DFT results

monoclinic HfO2, S(O)–In(Hf) complex, charge +3, on the O site with 4 Hf at 2.14 to 2.25 Å, atom: Hf with 6 O at 1.97 to 2.34 Å and 1 S at 2.67 Å, 2.4 Å from the defect
functional: r2SCAN meta-GGA
Bader charge of Hf (ground state): 2.58 e
change in the Bader charge of Hf (from the perfect crystal): -0.07 e